When an In atom (bonded to 6 O; 2.61 Å from the defect) at interstitial H (charge +1; as a hydroxyl; nearest metals Zn at 2.5 Å, Ga at 2.6 Å, In at 2.6 Å, Zn at 2.9 Å and In at 3.1 Å) in InGaZnO₄ quenched into the amorphous state at 270 K ps⁻¹ is calculated with LAK on r2SCAN geometries (remark: such values missed their lab check, which had only other elements; a learned potential made the glass), the ¹¹⁵In quadrupolar coupling constant C_Q is -150 MHz.